DFT results

When Nb2AsP in Imm2, #44 is calculated with DFT (PBEsol), the longest As–X distance (X = first-shell neighbor) is 2.603 angstrom.